First-principles data

Crystal  Space group  Case  Method  Remark  Result
Pb<sub>3</sub>ZrTiSnO<sub>9</sub>  Cm  -  r²SCAN  -  density 8.255 g/cm^3; mean nearest-neighbor separation 2.069 Å; lattice parameter a 10.15 Å; lattice parameter b 5.729 Å; length of lattice vector c 7.086 Å; lattice angle β of the conventional cell 91.61 degrees
Ga3Al5As8  Cm  neutral As-on-Ga antisite (site 2 of 2), 64-atom cell, from the pure elements  LDA  doubtful: it includes the strain energy of another functional's geometry  E<sub>form</sub> 1.9 eV
B-Ta<sub>2</sub>O<sub>5</sub>(001) slab  C2/c  5.4 Å thick  HSEsol  -  ionisation energy 8.7 eV
SrPt<sub>6</sub>Ga<sub>4</sub>  P-6m2  Hg<sub>Ga</sub> (9-fold site), 1-in-12 replacement  MS1  -  DOS within ~0.4 eV of E<sub>F</sub> 0.339 states/eV per atom